First-principles data

| formula | symmetry | theory | ε″ (interband, 3 eV) | ε″ (interband, 5 eV) |
|---|---|---|---|---|
| Ga1 Ru2 Sc2 | No. 71 | r2SCAN | 16 | 8.4 |